DFT results

Q: What does DFT (r2SCAN) give for face-centered cubic Rh(110) coated with a thin melt-quenched Rh2O3 film (45 atoms/nm² layer, averaged over 2 samples, 123 Å² surface cell) (remark: a learned potential made the layer)?
A: The average Rh-O bonding distance, added atoms to substrate atoms is 2.05 Å and the d_avg of Rh–Rh bonds between added and substrate atoms is 3.00 Å.

Task: estimate the DFT (r2SCAN) result for Pnma Rh2Si(010) with 7.5 O atoms per nm², deposited at random and annealed (average of 2 samples, 80 Å² surface supercell).
Answer: average Rh-O bonding distance, added atoms to substrate atoms 2.08 Å and average Si-O bonding distance, added atoms to substrate atoms 1.65 Å